Computed values

We ran r2SCAN+rVV10 on the (100) surface of LiMgPdSb [F-43m] and found that its work function Φ is 4.0 eV.

We ran r²SCAN on the (102) surface of NaCuTe2 [P4/nmm] and found that its work function Φ is 4.8 eV.

When the (0 1 0) Mo4W4V3 surface [C2/m] is calculated with r²SCAN, the work function Φ is 4.7 eV.

When the (013) surface of Nb6Mo5Os [Immm] is calculated with r²SCAN, the work function Φ is 3.8 eV.

We ran r²SCAN on the (0001) Hf2GdN3 surface [P-3m1] and found that its work function Φ is 3.3 eV.

When the (0 1 1) Y2Si surface [Cmcm] is calculated with GGA-PBEsol, the work function Φ is 3.4 eV.

When the (0 0 1) Au3Nb surface [P4/mmm] is calculated with r²SCAN, the work function Φ is 5.0 eV.

When the (0 1 0) BiRhSm surface [Pnma] is calculated with r²SCAN, the work function Φ is 3.8 eV.